Simulation summary

According to HSE06 ΔSCF on r2SCAN geometries, a bismuth substitutional on aluminum in alpha-Al2O3 [R-3c] (charge +2, atom: Al with 6 O at 1.81 to 2.08 Å, 2.9 Å from the defect) (remark: such values missed their lab check, which had only other elements) has an Al 2p BE shift vs. pristine crystal of 1.13 eV.